Compound  Space group  Case  Functional  Remark  Result
monoclinic HfO<sub>2</sub>  P2<sub>1</sub>/c  complex of an interstitial Cu atom and a La-on-Hf substitution, total magnetic moment 0 μB for q = +2 and 1 μB for q = +1, metastable configuration at q = +1  DD-r2SCAN + one-dimensional multiphonon theory with HSE06 coupling  the host also self-traps holes; such values missed their lab check badly, and real capture can be far faster  direct multiphonon hole capture cross-section at 300 K, charge state +1 1.7e-17 cm²
zinc-blende SiGe  -  Ir-on-Si substitution, chemically ordered alloy, total spin moment of 0 μ_B in the +1 charge state and 1 μ_B in the 0 charge state  DD-r2SCAN + one-dimensional multiphonon theory with HSE06 coupling  from an extrapolated curve; other routes probably dominate; such values missed their lab check badly, and real capture can be far faster  direct MPE electron capture cross section at 300 K (initial charge +1) 8.7e-22 cm²
β-Si<sub>3</sub>N<sub>4</sub>  P6<sub>3</sub>/m  Tc-on-Si substitution, total magnetic moment 0 μB for q = -3 and 1 μB for q = -4, metastable configuration at q = -4  DD-r2SCAN + one-dimensional multiphonon theory with HSE06 coupling  one charge is never the lowest (negative U); an unsure charge correction; the repulsion is overstated; such values missed their lab check badly, and real capture can be far faster  direct MPE electron capture cross section at 300 K (initial charge -3) 1.3e-22 cm²
α-Al<sub>2</sub>O<sub>3</sub>  -  interstitial Cu atom, total magnetic moment 1 μB for q = 0 and 0 μB for q = -1, metastable configuration at q = -1  HSE06 + one-dimensional multiphonon theory  one charge is never the lowest (negative U); such values missed their lab check badly, and real capture can be far faster  direct MPE electron capture cross section at 300 K (initial charge 0) 2.7e-14 cm²; direct MPE electron capture cross section at 150 K (initial charge 0) 2.4e-14 cm²; direct MPE electron capture cross section at 450 K (initial charge 0) 3.1e-14 cm²; electron capture coefficient C<sub>n</sub> at 300 K by direct multiphonon capture, initial charge state 0 5.2e-07 cm³/s; E<sub>σ</sub> for electron capture near 300 K, initial charge state q = 0 0.01 eV